PBEsol predicts that Fe2PdNi6 (C2/m) has a bulk modulus B of 218 GPa.